Simulation summary

According to r²SCAN+rVV10, LaRhSe3 in Pnma has a volume per atom of 22.0 Å^3/atom.
At the DFT (r2SCAN) level, the (001) surface of AgMg2InS4 in Cm (another cut) shows a specific surface energy of 0.58 J/m2.
According to hybrid DFT (HSE06), chalcopyrite BeSiAs2 in I-42d, #122 has a κ_L along the highest-κ_L direction (BTE, HSE06, 300 K) of 139.94 W/(m·K).
According to HSE06+D3, rhombohedral lead metasilicate in R-3, #148 has a net spin moment of 0.00 μB per atom.
At the r²SCAN, with independent particles level, Ba2IrO4 in I4/mmm shows a film extinction coefficient at 193 nm of 1.29, a Re(ñ) of the film at 193 nm of 2.38 and a thickness needed to block 193 nm light to OD 3 of 80 nm.
At the HSE06+D3 level, tetragonal lithium thallium telluride LiTlTe in P4/nmm, #129 shows a net spin moment of 0.00 μB per atom.
At the DFT (r2SCAN) level, cubic ordered Mg0.75Hg0.25S(210) surface in P-43m, #215 shows a specific surface energy of 0.77 J/m2.
According to DFT (r2SCAN), orthorhombic Y4ZnGa3 intermetallic in Imm2, #44 has a net spin moment of 0.12 μB per atom.
According to r²SCAN+U, orthorhombic Fe1 Ni1 O5 P1 in Pnma, #62 has a crystal density of 4.33 g/cm³ and an energy above the lowest-energy combination of other phases of -18 meV per atom.
At the DFT (r2SCAN) level, tetragonal scandium nickel silicide ScNi2Si2 in I4/mmm, #139 shows a ρ(300 K) for 8 nm × 8 nm wire (r2SCAN, SOC-corrected where applicable) of 17.8 uOhm cm, a Drude relaxation time at 300 K (r2SCAN, with any spin-orbit correction) of 11.6 fs, a r2SCAN Ziman electron-phonon resistivity at 77 K, SOC-corrected where applicable of 1.99 uOhm cm, an ω_p (r2SCAN + SOC correction, if any) of 5.12 eV, a phonon-limited TCR at 300 K (r2SCAN, including any SOC correction) of 0.387 % per K and a ρ_max/ρ_min over directions (r2SCAN, SOC-corrected where applicable) of 1.88.
At the r²SCAN0 level, SrMg2O3 in Immm shows a volume per atom of 12.0 Å^3/atom.
According to Boltzmann equation in r²SCAN+U, triclinic gold chromium oxide AuCrO4 in P-1, #2 has a relative contribution of phonon coherences to the lattice thermal conductivity at 300 K (BTE, r2SCAN+U) of 1.78 % and an average frequency-normalised phonon broadening at 300 K at the r2SCAN+U level of 1.5 %.
At the DFT (r2SCAN) level, hexagonal perovskite Ba5Nb4O15(01-13) surface shows a specific surface energy of 0.85 J/m2.
At the PBE0 level, tetragonal cesium strontium lanthanum fluoride CsSrLaF6 in I4mm, #107 shows a calculated min. direct gap of 8.26 eV and a crystal density of 4.58 g/cm³.
According to DFT (r2SCAN), orthorhombic TiNi2Cu intermetallic in Pmmn, #59 has a volume per atom of 11.8 Å^3/atom.
According to r²SCAN+rVV10, monoclinic sodium manganese tin sulfide Na2MnSnS4 in P2/m, #10 has a shear modulus of 35 GPa and an elastic modulus of 86 GPa.